Task: estimate the PBEsol result for MgHgS2 [I-42d].
Answer: lowest optical phonon at the zone centre (negative if imaginary) 35.12 cm⁻¹

Task: estimate the GFN1-xTB (tight binding) result for SiGe [R-3m] (-0.75% biaxial strain in the (0001) plane).
Answer: volume 23 Å³/atom

Q: What does HSE06 give for TiTaCu [P4/nmm]?
A: The density of states within about 0.2 eV of the Fermi level is 0.724 states/eV per atom.

Q: What does PBEsol give for CuSc2O [R3m] ((0001) in-plane biaxial strain of -3%)?
A: The density of states within about 0.2 eV of the Fermi level is 0.884 states/eV per atom, the mean Fermi velocity is 2.241 10⁵ m/s, the energy relative to the unstrained cell is 17.06 meV/atom and the mean in-plane stress, positive in tension is -6.562 GPa.

Q: What does r²SCAN give for Y3Ru2Pt [P4/mmm]?
A: The density of states within about 0.2 eV of the Fermi level is 0.373 states/eV per atom, the Drude plasma energy (mean over directions) is 4.645 eV, the Drude plasma energy (along c) is 5.398 eV, the resistivity times mean free path, ρλ (mean over directions) is 16.29 10⁻¹⁶ Ω m², the resistivity times mean free path, ρλ (in the basal plane) is 18.51 10⁻¹⁶ Ω m² and the resistivity times mean free path, ρλ (along c) is 13.13 10⁻¹⁶ Ω m².

Q: What does rev-vdW-DF2 give for 3R-MoSSe ((0001) in-plane biaxial strain of +1.5%)?
A: The energy relative to the unstrained cell is 6.005 meV/atom and the mean in-plane stress, positive in tension is 3.402 GPa.

Task: estimate the r²SCAN result for AgGeTaO5 [C2/c] (remark: without LO-TO splitting).
Answer: top optical phonon 942 cm-1

Q: What does WC give for NaGaAs [C2/m] ((001) in-plane biaxial strain of -3%)?
A: The theoretical band gap is 0.4 eV.

Task: estimate the PBEsol result for Cs2RbTlCl4 [I4/mmm].
Answer: elastic Debye temperature 135.8 K

Q: What does PBEsol give for Ba2AuAl7 [P-4m2]?
A: The bulk modulus is 60 GPa.

Q: What does LDA give for Pb3CdSSe3 [R3m]?
A: The theoretical band gap is 0.4 eV.

Task: estimate the HSE06+D3(BJ) result for Cu2SnCl6 [R3] ((0001) in-plane biaxial strain of -3%) (remark: without LO-TO splitting).
Answer: top optical phonon 324 cm-1

Task: estimate the r²SCAN result for ZnScGaS3Te [P1].
Answer: mean electronic relative permittivity 5.994 and long-wavelength refractive index (mean over directions) 2.448

Task: estimate the r2SCAN+SOC result for Pd3Cu2In [P-6m2].
Answer: energy of formation 0.1 eV/atom

Q: What does HSE06 give for Ti2GeSi3 [Pmm2]?
A: The theoretical band gap is 0.0 eV.

Q: What does r²SCAN give for LaCu2GaGe [I4mm]?
A: The density is 7.442 g/cm³, the mean distance to the nearest neighbour is 2.620 Å, the lattice constant a is 4.245 Å, the lattice constant c is 10.11 Å and the mean distance from the Cu site to its 4 nearest neighbours is 2.461 Å.

Task: estimate the PBEsol result for Al3BN2As2 [P3m1] (using the Al3BN2P2 cell parameters).
Answer: density of states within about 0.2 eV of the Fermi level 0.175 states/eV per atom

Task: estimate the HSE06 result for Mn3Fe5 [R32] (remark: without LO-TO splitting).
Answer: top optical phonon 338 cm-1

Task: estimate the PBEsol result for KIF2 [P63/mmc].
Answer: elastic constant C44 -4.11 GPa

Task: estimate the r²SCAN result for BaMgBO3F [P-6].
Answer: theoretical band gap 4.8 eV

Q: What does r²SCAN give for CaYCu2Ge2 [P-3m1] (remark: doubtful: it relaxed to a cell whose proportions differ from the given one's by over 8%)?
A: The density of states within about 0.2 eV of the Fermi level is 0.404 states/eV per atom, the shear modulus (Hill average) is 39.49 GPa, the Young's modulus (Hill average) is 100.8 GPa, the elastic constant C11 is 157.7 GPa, the elastic constant C12 is 63.09 GPa and the elastic constant C13 is 54.93 GPa.

Task: estimate the HISS result for K4Na2PSb [P-6m2].
Answer: volume 34 Å³/atom

Task: estimate the PET-OMat-S+D3(BJ) (machine-learned potential) result for CsAgZnTe2 [I-4m2].
Answer: lowest optical phonon at the zone centre (negative if imaginary) -27.50 cm⁻¹

Task: estimate the MS-B86bl result for InGa2Al2As5 [I-4m2].
Answer: volume 24 Å³/atom